Computed values

Calculations on Ti5Zn3 (Cmmm) with TM yield a density of states within about 0.2 eV of the Fermi level of 0.969 states/eV per atom.